{"formula": "tetragonal ZrVZn", "sg": "P4mm", "xc": "r²SCAN", "E_form [eV per atom]": -0.2}
{"formula": "triclinic LaCoInO5", "sg": "P-1", "xc": "r2SCAN+U", "E_form [eV per atom]": -2.1}